Calculated properties

At the DFT-PBEsol level, the point defect Rh_V (12-fold site) in tetragonal V5Se4 (No. 87) (1-in-15 replacement) (remark: doubtful: it relaxed to a cell whose proportions differ from the given one's by over 8%) shows an electronic density of states near the Fermi level (within about 0.4 eV) of 0.783 states/eV per atom. At the DFT-HSE06 level, a (11-20)-oriented surface of trigonal Al5NiPt3 (No. 156) (6.2 Å slab) shows an electronic density of states near the Fermi level (within about 0.2 eV) of 0.389 states/eV per atom. According to MACE-MPA-0 (machine-learned potential), tetragonal Rh2FeTi3 (No. 123) has an elastic modulus C44 of 52.80 GPa, a ν_VRH of 0.370, a speed of sound (longitudinal, polycrystalline) of 5.483 km s⁻¹, a polycrystalline transverse sound velocity of 2.487 km s⁻¹ and a Debye temperature from elastic constants of 343.5 K. According to DFT (LDA), a (1 1 0)-oriented surface of cubic MoV (No. 221) (8.6 Å slab) has a calculated band-gap energy of 0.00 eV. At the DFT (LDA) level, monoclinic Al4Cu2NiRh (No. 5) shows an electronic density of states near the Fermi level (within about 0.4 eV) of 0.315 states/eV per atom. At the HSE03 level, a sheet of MoReS4 (Cm) (1 layer) shows a calculated band-gap energy of 0.80 eV. At the optB88-vdW level, a neutral Sr interstitial in Sr2AuGa4Ge3 (P-4m2) (40-atom cell) shows an electronic density of states near the Fermi level (within about 0.4 eV) of 0.324 states/eV per atom. At the DFT-HSE06 level, a (0 0 1)-oriented surface of monoclinic Y2MgF8 (No. 12) (4.3 Å slab) shows a calculated Eg (direct) of 9.397 eV. According to EAM (force field), tetragonal ordered Ti3Mo0.5W0.5Fe2 (No. 139) has a B0 of 156 GPa. At the DFT-PBEsol level, the point defect Cl_O in trigonal K2SO3 (No. 164) (1-in-18 replacement) shows a length of lattice vector a of 5.985 Å, a c-axis lattice parameter of 7.125 Å, an average distance from the impurity site to its closest neighbour of 2.837 Å and a relative change in mean atomic volume of 5.174 %. At the SevenNet-0 (machine-learned potential) level, rhombohedral CuGeAsS (No. 160) shows an elastic modulus C44 of 14.77 GPa, a ν_VRH of 0.360, a speed of sound (longitudinal, polycrystalline) of 4.043 km s⁻¹, a polycrystalline transverse sound velocity of 1.891 km s⁻¹ and a Debye temperature from elastic constants of 231.6 K. According to TASK, a (1 0 0)-oriented surface of tetragonal Pt2HfSi2 (No. 139) (5.9 Å slab) has a work function φ of 4.53 eV. According to PBEsol0, monoclinic SnMg4TeSe4 (No. 8) has a calculated band-gap energy of 2.82 eV. At the PET-OMat-S (machine-learned potential) level, a (1 0 1)-oriented surface of tetragonal CaSr8 (No. 139) (10.6 Å slab) shows a specific surface energy of 0.34 J m-2. At the PBEsol+DMFT level, a (11-20)-oriented surface of hexagonal VZr2C (No. 194) (4.8 Å slab) shows a largest local d moment surviving at long times in the paramagnet of 1.038 Bohr magnetons, a largest instantaneous d-shell magnetic moment of 2.242 Bohr magnetons and a QP mass enhancement of 1.279. According to DFT-PBEsol, a (0 1 0)-oriented surface of orthorhombic SnAg2RaS4 (No. 23) (7.2 Å slab) has an EA of 3.97 eV. According to HISS, a neutral C vacancy in TiNb3CN3 (Pm-3m) (32-atom cell) has an electronic density of states near the Fermi level (within about 0.4 eV) of 0.341 states/eV per atom. According to r2SCAN+rVV10, a (0 1 0)-oriented surface of orthorhombic Mo3Nb2Ta (No. 65) (9.2 Å slab) has a specific surface energy of 2.92 J m-2. According to DFT-HSE06, cubic InTi3 (No. 225) has an electronic density of states near the Fermi level (within about 0.4 eV) of 0.559 states/eV per atom, a spin polarization P close to the Fermi level of -15.77 % and a largest atomic spin magnetic moment of 1.744 Bohr magnetons. At the DFT-PBEsol level, a (1 0 0)-oriented surface of monoclinic Mo6WNb2 (No. 12) (18.2 Å slab) shows an electronic density of states near the Fermi level (within about 0.2 eV) of 0.703 states/eV per atom. At the DFT-HSE06 level, the point defect Ni_Cu in cubic Ir4Cu3CaO12 (No. 204) (1-in-6 replacement) shows a substitution energy E_sub of -1.26 eV. According to DFT-r2SCAN, PdPtNiTe6 (P312) (remark: doubtful: two programs disagree under PBEsol) has a formation energy per atom of -0.33 eV/atom. At the DFT-PBEsol level, the (100) surface of Ag2Al2SSe3 (C2) (10.8 Å film) shows an ionization potential (IP) of 6.22 eV. At the DFT-HSE06 level, rhombohedral SnInNi3S2 (No. 166) shows an electronic density of states near the Fermi level (within about 0.4 eV) of 0.277 states/eV per atom. At the BEEF-vdW level, orthorhombic ordered CrW0.5Mo0.5C2 (No. 25) shows an electronic density of states near the Fermi level (within about 0.4 eV) of 0.303 states/eV per atom. According to DFT-PBEsol, the neutral point defect O_i in rhombohedral WV3Ta2 (No. 166) (24-atom host supercell, chemical potentials taken from the elemental phases) has an E_form of -2.19 eV. At the r2SCAN+rVV10 level, CdZn7S6Se2 (P3m1) shows a calculated largest Eg near the Fermi energy of 1.886 eV and a calculated E_LUMO − E_HOMO of 1.886 eV. At the optB88-vdW level, the neutral point defect Au_Sb (site 3 of 3) in orthorhombic Au5Sb3 (No. 25) (32-atom supercell, Au-rich conditions) (remark: doubtful: it includes the strain energy of another functional's geometry) shows an E_form of 0.25 eV. At the DFT-r2SCAN level, the neutral point defect V_Sb in cubic NiAuSb (No. 216) (supercell size: 24 atoms) shows an average outward displacement of the defect's nearest neighbors of 0.078 Å and a maximum atomic displacement in the host lattice of 0.119 Å. According to DFT-HSE06, a (1 0 0)-oriented surface of tetragonal Ni2RhIr (No. 119) (7.2 Å slab) has a work function φ of 5.23 eV. At the DFT-r2SCAN level, the neutral point defect V_Al in hexagonal AlTi4C2S (No. 187) (supercell size: 32 atoms) shows an average outward displacement of the defect's nearest neighbors of 0.012 Å and a maximum atomic displacement in the host lattice of 0.062 Å. At the MACE-MPA-0 (machine-learned potential) level, the neutral point defect V_Te (next to 1 Cd and 3 Mg) in rhombohedral ordered Mg0.25Cd0.75S0.25Te0.75 (No. 160) (32-atom host supercell, chemical potentials taken from the elemental phases) shows an E_form of 3.11 eV.